{"formula": "ordered Si0.5Ge0.5", "sg": "R3m", "case": "neutral Ge-on-Si antisite (site 5 of 8), 48-atom host supercell", "xc": "r²SCAN", "average outward displacement of the defect's nearest neighbors [Å]": 0.039, "maximum change in position of a host atom [Å]": 0.042}
{"formula": "Sc5AsSe4", "sg": "Immm", "case": "neutral Se-on-Sc antisite (site 2 of 3), 30-atom host supercell", "xc": "r²SCAN", "average outward displacement of the defect's nearest neighbors [Å]": 0.237, "maximum change in position of a host atom [Å]": 0.594}
{"formula": "SnCa2GeSe4", "sg": "P2/m", "case": "neutral Se-site vacancy (next to 3 Ca, 2 Ge and 1 Sn), 32-atom host supercell", "xc": "r²SCAN", "average outward displacement of the defect's nearest neighbors [Å]": -0.035, "maximum change in position of a host atom [Å]": 0.629}
{"formula": "Pd9Cr2Sb", "sg": "P4/mmm", "case": "neutral Pd-site vacancy (site 1 of 4), 24-atom host supercell", "xc": "r²SCAN", "average outward displacement of the defect's nearest neighbors [Å]": -0.046, "maximum change in position of a host atom [Å]": 0.080}
{"formula": "Zn2Pd9Pt", "sg": "P4/mmm", "case": "neutral Pt-on-Zn antisite, 48-atom host supercell", "xc": "r²SCAN", "average outward displacement of the defect's nearest neighbors [Å]": 0.022, "maximum change in position of a host atom [Å]": 0.039}
{"formula": "TiZrHf4N6", "sg": "P3", "case": "neutral Zr-on-Hf antisite (site 2 of 2), 36-atom host supercell", "xc": "r²SCAN", "average outward displacement of the defect's nearest neighbors [Å]": 0.019, "maximum change in position of a host atom [Å]": 0.020}
{"formula": "Ga3Rh4Sc", "sg": "Pmmm", "case": "neutral Rh-site vacancy (next to 6 Ga, 6 Rh and 2 Sc), 32-atom host supercell", "xc": "r²SCAN", "average outward displacement of the defect's nearest neighbors [Å]": -0.029, "maximum change in position of a host atom [Å]": 0.122}
{"formula": "Hg4SSe2Te", "sg": "I-42m", "case": "neutral Se-on-S antisite, 32-atom host supercell", "xc": "r²SCAN", "average outward displacement of the defect's nearest neighbors [Å]": 0.088, "maximum change in position of a host atom [Å]": 0.089}
{"formula": "ZnGaAlSe3Te", "sg": "P1", "case": "neutral Se vacancy (site 1 of 3), 35-atom cell", "xc": "r²SCAN", "average outward displacement of the defect's nearest neighbors [Å]": -0.110, "maximum change in position of a host atom [Å]": 0.700}
{"formula": "skutterudite Ru4PrP12", "case": "neutral P-on-Ru antisite, 34-atom host supercell", "xc": "PBEsol", "average outward displacement of the defect's nearest neighbors [Å]": 0.085, "maximum change in position of a host atom [Å]": 0.141}
{"formula": "YGa6", "sg": "P4/nbm", "case": "neutral Ga vacancy (3-fold site), 28-atom cell", "xc": "r²SCAN", "average outward displacement of the defect's nearest neighbors [Å]": -0.055, "maximum change in position of a host atom [Å]": 0.717}
{"formula": "ordered Mg0.5Cd0.5S", "sg": "P3m1", "case": "neutral Mg-on-Cd antisite (site 1 of 2), 32-atom host supercell", "xc": "HSE06", "average outward displacement of the defect's nearest neighbors [Å]": -0.079, "maximum change in position of a host atom [Å]": 0.097}
{"formula": "SnLi2I4", "sg": "P-1", "case": "neutral I-site vacancy (5-fold site), 35-atom host supercell", "xc": "PBEsol", "average outward displacement of the defect's nearest neighbors [Å]": -0.038, "maximum change in position of a host atom [Å]": 0.476}
{"formula": "Al4ZnNi2Hf", "sg": "I4/mmm", "case": "neutral Hf-site vacancy, 32-atom host supercell", "xc": "r²SCAN", "average outward displacement of the defect's nearest neighbors [Å]": -0.048, "maximum change in position of a host atom [Å]": 0.122}
{"formula": "ordered PtS0.2Se1.8", "sg": "P3m1", "case": "neutral Se-site vacancy (site 7 of 9), 45-atom host supercell", "xc": "r2SCAN+D3(BJ)", "average outward displacement of the defect's nearest neighbors [Å]": 0.010, "maximum change in position of a host atom [Å]": 0.135}
{"formula": "Na2CdSnBr6", "sg": "R3", "case": "neutral Br vacancy (site 2 of 2), 30-atom cell", "xc": "HSE06", "average outward displacement of the defect's nearest neighbors [Å]": 0.150, "maximum change in position of a host atom [Å]": 0.669}